Simulation summary

S-substituted SnO₂ (P42/mnm, O-site dopant fraction x = 2.08%, N_S = 1.1×10²¹ cm⁻³), periodic array of neutral dopants, at the undoped r2SCAN lattice, site symmetry m, no spin-orbit coupling | TASK on r²SCAN geometries (remark: not checked against measurements; another form is close in energy, and other methods may prefer it; the valence band edge is ill-defined) | ΔE on doping of the lowest split VBM level: -0.108 eV | spectral weight of the lowest VBM-derived level: 75 % | doping-induced shift of the second-lowest VBM-derived level: 0.393 eV | second-lowest-sublevel spectral weight of the split valence band edge E_v: 18 %
3C-SiC crystal (F-43m) with 1.5×10²¹ tin atoms per cubic centimeter incorporated on 3.12% of its carbon sites, periodic charge-neutral doping, pristine r2SCAN lattice constants, SOC not included | LAK on r²SCAN geometries (remark: not checked against measurements; the valence band edge is ill-defined) | ΔE on doping of the lowest split VBM level: -0.325 eV | spectral weight of the lowest VBM-derived level: 71 % | doping-induced shift of the second-lowest VBM-derived level: 1.099 eV | second-lowest-sublevel spectral weight of the split valence band edge E_v: 24 %
InGaZnO4 (R3m) with Ge on 25% of the Zn sites (3.1×10²¹ cm⁻³), crystal with Ga and Zn in separate layers, periodic array of neutral dopants, at the undoped r2SCAN lattice, no spin-orbit coupling | r²SCAN (remark: not checked against measurements; the valence band edge is ill-defined) | ΔE on doping of the lowest split VBM level: -1.021 eV | spectral weight of the lowest VBM-derived level: 12 % | doping-induced shift of the second-lowest VBM-derived level: -0.972 eV | second-lowest-sublevel spectral weight of the split valence band edge E_v: 20 % | shift on doping of the third-lowest level into which the valence band edge splits: -0.457 eV | spectral weight of the third-lowest level into which the valence band edge splits: 40 %
F-43m phase of InP with Ge-for-P substitution at 6.25% of the P positions (doping level 1.2×10²¹ cm⁻³), periodic dopant array, charge state q = 0, cell fixed to the undoped r2SCAN+rVV10 lattice, no SOC | HSE06 on r²SCAN geometries (remark: not checked against measurements) | ΔE on doping of the lowest split VBM level: -0.627 eV | spectral weight of the lowest VBM-derived level: 14 % | doping-induced shift of the second-lowest VBM-derived level: 0.293 eV | second-lowest-sublevel spectral weight of the split valence band edge E_v: 84 %
3C-SiC crystal (F-43m) with 1.5×10²¹ gallium atoms per cubic centimeter incorporated on 3.12% of its carbon sites, periodic charge-neutral doping, pristine r2SCAN lattice constants, SOC not included | TASK on r²SCAN geometries (remark: not checked against measurements; the valence band edge is ill-defined) | energy of the lowest majority-spin VBM-derived level relative to the undoped VBM: -0.321 eV | spectral wt. (lowest VB-edge sublevel, maj. spin): 70 % | change in energy with doping of the next-to-lowest level split from the top of the valence band, for majority spin: 1.123 eV | spectral weight of the second-lowest-energy component of the split valence band maximum in the majority-spin channel: 26 %
Al-doped 4H-SiC (P6₃mc, 3.0×10²¹ cm⁻³, 6.25% of Si sites substituted), charge-neutral periodic doping, hexagonal site bonded to 4 carbon atoms, cell fixed to the undoped r2SCAN lattice, dopant site symmetry 3m, no spin-orbit interaction | TASK on r²SCAN geometries (remark: not checked against measurements; another form is close in energy, and other methods may prefer it) | ΔE on doping of the lowest split VBM level: -0.385 eV | spectral weight of the lowest VBM-derived level: 20 % | doping-induced shift of the second-lowest VBM-derived level: 0.223 eV | second-lowest-sublevel spectral weight of the split valence band edge E_v: 78 %
Ga-doped 4H-SiC (P6₃mc, 1.56% of C sites substituted, 7.6×10²⁰ cm⁻³), charge-neutral periodic doping, hexagonal site bonded to 4 silicon atoms, cell fixed to the undoped r2SCAN lattice, dopant site symmetry 3m, no spin-orbit interaction | TASK on r²SCAN geometries (remark: not checked against measurements; another form is close in energy, and other methods may prefer it) | energy of the lowest majority-spin VBM-derived level relative to the undoped VBM: -0.136 eV | spectral wt. (lowest VB-edge sublevel, maj. spin): 79 % | change in energy with doping of the next-to-lowest level split from the top of the valence band, for majority spin: 1.015 eV | spectral weight of the second-lowest-energy component of the split valence band maximum in the majority-spin channel: 17 %
InAs (F-43m) at a substitutional Ge doping level of 2.8×10²⁰ cm⁻³ (As-site dopant fraction x = 1.56%), periodic dopant array, charge state q = 0, cell fixed to the undoped r2SCAN+rVV10 lattice, no SOC | LAK on r²SCAN geometries (remark: not checked against measurements) | ΔE on doping of the lowest split VBM level: -0.304 eV | spectral weight of the lowest VBM-derived level: 11 % | doping-induced shift of the second-lowest VBM-derived level: 0.084 eV | second-lowest-sublevel spectral weight of the split valence band edge E_v: 88 %